DFT results

Ga0.5In0.5P–In0.1875Al0.25Ga0.5625P heterointerface (substrate: GaAs(001)) | HSE06 + SOC | electron barrier from Ga0.5In0.5P into In0.1875Al0.25Ga0.5625P -0.0337 eV | hole barrier from Ga0.5In0.5P into In0.1875Al0.25Ga0.5625P 0.0313 eV | calculated band gap of Ga0.5In0.5P 1.94 eV | calculated band gap of In0.1875Al0.25Ga0.5625P 1.94 eV
β-Al1.25In0.25Ga0.5O3/β-Al1.5In0.5O3 on β-Ga2O3(001) | a dielectric-dependent hybrid + SOC | electron barrier from β-Al1.25In0.25Ga0.5O3 into β-Al1.5In0.5O3 0.194 eV | calculated band gap of β-Al1.25In0.25Ga0.5O3 5.92 eV | calculated band gap of β-Al1.5In0.5O3 6.11 eV
CdSe/Zn0.5625Cd0.25Mg0.1875Te on ZnTe(110) | HSE06 + SOC | electron barrier from CdSe into Zn0.5625Cd0.25Mg0.1875Te 1.24 eV | hole barrier from CdSe into Zn0.5625Cd0.25Mg0.1875Te -0.772 eV | calculated band gap of CdSe 1.38 eV | calculated band gap of Zn0.5625Cd0.25Mg0.1875Te 1.85 eV
Ga0.875Al0.125Sb–In0.125Al0.875As0.5625Sb0.4375 heterointerface (substrate: GaSb(001)) | HSE06 + SOC | electron barrier from Ga0.875Al0.125Sb into In0.125Al0.875As0.5625Sb0.4375 0.0759 eV | hole barrier from Ga0.875Al0.125Sb into In0.125Al0.875As0.5625Sb0.4375 0.533 eV | calculated band gap of Ga0.875Al0.125Sb 0.716 eV | calculated band gap of In0.125Al0.875As0.5625Sb0.4375 1.33 eV
GaAs0.4375P0.5625/In0.5Al0.5P on GaAs(001) | HSE06 + SOC | electron barrier from GaAs0.4375P0.5625 into In0.5Al0.5P -0.106 eV | hole barrier from GaAs0.4375P0.5625 into In0.5Al0.5P 0.594 eV | calculated band gap of GaAs0.4375P0.5625 1.71 eV | calculated band gap of In0.5Al0.5P 2.20 eV
In0.625Ga0.375As0.9375P0.0625/Al0.4375Ga0.5625Sb on GaSb(001) | HSE06 + SOC | electron barrier from In0.625Ga0.375As0.9375P0.0625 into Al0.4375Ga0.5625Sb 1.18 eV | hole barrier from In0.625Ga0.375As0.9375P0.0625 into Al0.4375Ga0.5625Sb -0.242 eV | calculated band gap of In0.625Ga0.375As0.9375P0.0625 0.180 eV | calculated band gap of Al0.4375Ga0.5625Sb 1.12 eV
Ga0.875Al0.125N–Ga0.625Al0.375N heterointerface (substrate: GaN(0001)) | HSE06 + SOC | electron barrier from Ga0.875Al0.125N into Ga0.625Al0.375N 0.285 eV | calculated band gap of Ga0.875Al0.125N 3.47 eV | calculated band gap of Ga0.625Al0.375N 3.88 eV
GaAs–MgS heterointerface (substrate: MgS(110)) | HSE06 + SOC (remark: this method failed a lab check: barrier for electrons) | electron barrier from GaAs into MgS 0.533 eV